Computed values

BaPb [Cmcm] / r2SCAN meta-GGA / intensity reflection coefficient at 450 nm: 52 % / intensity reflection coefficient at 550 nm: 47 % / intensity reflection coefficient at 633 nm: 44 % / intensity reflection coefficient at 650 nm: 44 %
tetragonal YAgO [P4/nmm, no. 129] / r2SCAN meta-GGA / intensity reflection coefficient at 450 nm: 42 % / intensity reflection coefficient at 550 nm: 54 % / intensity reflection coefficient at 633 nm: 59 % / intensity reflection coefficient at 650 nm: 60 %
orthorhombic TaNb₆Sb [Amm2, no. 38] / r2SCAN meta-GGA / intensity reflection coefficient at 450 nm: 51 % / intensity reflection coefficient at 550 nm: 54 % / intensity reflection coefficient at 633 nm: 61 % / intensity reflection coefficient at 650 nm: 61 %
MnGaCr4S8 [F-43m] / r2SCAN meta-GGA / intensity reflection coefficient at 450 nm: 33 % / intensity reflection coefficient at 550 nm: 29 % / intensity reflection coefficient at 633 nm: 27 % / intensity reflection coefficient at 650 nm: 27 %